RbLiZnO2 (space group C2/m)
functional: DFT (PBEsol)
bulk elastic modulus: 61 GPa

Ag2ZnZrTe4 (space group I-4)
functional: DFT (PBEsol)
bulk elastic modulus: 48 GPa

TiMoRu (space group P4/nmm)
functional: DFT (PBEsol)
bulk elastic modulus: 229 GPa

monoclinic HgNa$_2$S$_3$SeSi (space group Cm)
functional: DFT (PBEsol)
bulk elastic modulus: 33 GPa

tetragonal AgZn$_2$GaS$_4$ (silver zinc gallium sulfide) (space group I$\bar{4}$2m)
functional: DFT-LDA
bulk elastic modulus: 83 GPa

tetragonal Pd-Ni-Au-Sn compound PdNiAuSn (space group I$\bar{4}$m2)
functional: DFT (PBEsol)
bulk elastic modulus: 169 GPa

tetragonal ordered Ca$_{0.8}$Sr$_{0.2}$O (space group I4/m)
functional: PET-MAD-S 1.6 (machine-learned potential)
bulk elastic modulus: 99 GPa

trigonal F$_6$GeLiNa (space group P312)
functional: PET-MAD-S 1.6 (machine-learned potential)
bulk elastic modulus: 39 GPa